When an ordered monolayer of the alkyne C14H26 (R-C≡CH → RCC* + ½ H2, R = dodecyl) on clean nickel (111) surface is calculated with BEEF-vdW on rev-vdW-DF2 geometries (remark: this kind of calculation missed its lab check), the surface coverage that minimizes the energy per molecule (out of 3.85, 4.81 and 5.5) is 3.85 molecules/nm².
When an ordered monolayer of the thiol C10H5F17S (R-SH → RS* + ½ H2, R = 1H,1H,2H,2H-perfluorodecyl) on clean copper (110) surface is calculated with optB88-vdW on rev-vdW-DF2 geometries (remark: this kind of calculation missed its lab check; without the metal adatoms that real thiolates bind), the surface coverage that minimizes the energy per molecule (out of 2.79, 3.19 and 3.72) is 2.79 molecules/nm².
When an ordered monolayer of the amine C4H11N (R-NH2 → RNH2*, R = butyl) on bare RuO2(110) is calculated with BEEF-vdW on rev-vdW-DF2 geometries (remark: this kind of calculation missed its lab check; r2SCAN+rVV10's magnetism here may be an artefact; at one density or more, without spin, though the layer may be magnetic), the surface coverage that minimizes the energy per molecule (out of 2.55, 3.4 and 5.1) is 2.55 molecules/nm².
We ran r²SCAN+rVV10 on rev-vdW-DF2 geometries on an ordered monolayer of the alcohol C8H18O (R-OH → RO* + ½ H2, R = octyl) on bare Ag(111) (remark: this kind of calculation missed its lab check) and found that its surface coverage that minimizes the energy per molecule (out of 3.97, 4.63 and 5.56) is 4.63 molecules/nm².
We ran r²SCAN+rVV10 on rev-vdW-DF2 geometries on an ordered monolayer of the thiol C4H10S (R-SH → RS* + H*, R = butyl, H* on a surface anion) on bare (10-10) surface of GaN (remark: this kind of calculation missed its lab check) and found that its surface coverage that minimizes the energy per molecule (out of 2.43, 3.04 and 4.06) is 3.04 molecules/nm².
When an ordered monolayer of the thiol C7H8S (R-SH → RS* + H*, R = benzyl, H* on a surface anion) on unmodified ZrO2(-111) in the monoclinic phase is calculated with optB88-vdW on rev-vdW-DF2 geometries (remark: this kind of calculation missed its lab check; at one density or more, protons moved, so the layer isn't quite the equation's product), the packing density with the lower energy per molecule (2.25 vs. 4.51) is 2.25 molecules/nm².
When an ordered monolayer of the carboxylic acid C13H26O2 (R-COOH → RCOO* + ½ H2, R = dodecyl) on clean iridium (111) surface is calculated with r²SCAN+rVV10 on rev-vdW-DF2 geometries (remark: this kind of calculation missed its lab check), the surface coverage that minimizes the energy per molecule (out of 3.93, 4.49 and 5.24) is 4.49 molecules/nm².
When an ordered monolayer of the amine C12H27N (R-NH2 → RNH2*, R = dodecyl) on bare (100) surface of ZrN is calculated with rev-vdW-DF2 (remark: this kind of calculation missed its lab check), the surface coverage that minimizes the energy per molecule (out of 3.18, 3.82 and 4.77) is 3.18 molecules/nm².
We ran r²SCAN+rVV10 on rev-vdW-DF2 geometries on an ordered monolayer of the carboxylic acid C7H5F9O2 (R-COOH → RCOO* + ½ H2, R = 1H,1H,2H,2H-perfluorohexyl) on bare Al(111) (remark: this kind of calculation missed its lab check) and found that its surface coverage that minimizes the energy per molecule (out of 2.42, 2.9 and 3.63) is 3.63 molecules/nm².
We ran r²SCAN+rVV10 on rev-vdW-DF2 geometries on an ordered monolayer of the carboxylic acid C8H8O2 (R-COOH → RCOO* + ½ H2, R = benzyl) on clean ruthenium (0001) surface (remark: this kind of calculation missed its lab check) and found that its surface coverage that minimizes the energy per molecule (out of 3.17, 3.97 and 4.54) is 3.97 molecules/nm².
When an ordered monolayer of the alkyne C20H38 (R-C≡CH → RCC* + ½ H2, R = octadecyl) on clean cobalt (0001) surface is calculated with r²SCAN+rVV10 on rev-vdW-DF2 geometries (remark: this kind of calculation missed its lab check), the surface coverage that minimizes the energy per molecule (out of 3.81, 4.76 and 5.44) is 3.81 molecules/nm².
We ran optB88-vdW on rev-vdW-DF2 geometries on an ordered monolayer of the thiol C6H5F9S (R-SH → RS* + H*, R = 1H,1H,2H,2H-perfluorohexyl, H* on a surface anion) on clean rutile SnO2 (110) surface (remark: this kind of calculation missed its lab check; sensitive to the slab's thickness) and found that its surface coverage that minimizes the energy per molecule (out of 1.86, 2.33 and 3.11) is 1.86 molecules/nm².
When an ordered monolayer of the alkyne C14H26 (Ge-H* + R-C≡CH → Ge-CH=CHR*, R = dodecyl) on H-terminated Ge(111) (one H per surface Ge atom) is calculated with r²SCAN+rVV10 on rev-vdW-DF2 geometries (remark: this kind of calculation missed its lab check), the packing density with the lower energy per molecule (3.61 vs. 4.81) is 4.81 molecules/nm².
We ran r²SCAN+rVV10 on rev-vdW-DF2 geometries on an ordered monolayer of the carboxylic acid C11H5F17O2 (R-COOH → RCOO* + H*, R = 1H,1H,2H,2H-perfluorodecyl, H* on a surface anion) on wurtzite ZnO, clean (10-10) surface (remark: this kind of calculation missed its lab check) and found that its surface coverage that minimizes the energy per molecule (out of 1.99, 2.39 and 2.98) is 2.39 molecules/nm².
We ran r²SCAN+rVV10 on rev-vdW-DF2 geometries on an ordered monolayer of the phosphonic acid C4H11O3P (R-PO(OH)2 → RPO3* + H2, R = butyl) on clean gold (111) surface (remark: this kind of calculation missed its lab check; without the herringbone reconstruction) and found that its surface coverage that minimizes the energy per molecule (out of 3.43, 3.92 and 4.58) is 3.43 molecules/nm².
We ran optB88-vdW on rev-vdW-DF2 geometries on an ordered monolayer of the phosphonic acid C7H9O3P (R-PO(OH)2 → RPO3H* + H*, R = benzyl, H* on a surface anion) on bare (10-10) surface of AlN (remark: this kind of calculation missed its lab check; at one density or more, protons moved, so the layer isn't quite the equation's product; at one density or more, the molecules pull a cation off the surface, and may etch it) and found that its surface coverage that minimizes the energy per molecule (out of 2.59, 3.24 and 4.32) is 2.59 molecules/nm².